Calculated properties

Task: estimate the PBEsol (partly with r2SCAN force constants) + T-matrix and Boltzmann transport result for Cl_{C} in 4H-carborundum (4H polytype, hexagonal (h) C site, neutral, 1 unpaired electron, averaged over directions) (remark: the same calculation in r2SCAN missed its lab check; leaves out scattering by the defect's spin or reorientation; from a small supercell, whose images affect the defect strongly).
Answer: κ_L at room temperature with 1 × 10¹⁷ defects/cm³ 424 W/m·K, lattice thermal conductivity at room temperature for a defect concentration of 1 × 10¹⁸ cm⁻³ 412 W/m·K, phonon contribution to the thermal conductivity at room temperature with 1 × 10¹⁹ defects per cm³ 337 W/m·K, lattice thermal conductivity (LTC) with 1 × 10^20 defects/cm^3 at room temperature 189 W/m·K and phonon thermal conductivity at room temperature and a defect density of 1 × 10²¹ cm⁻³ 85.9 W/m·K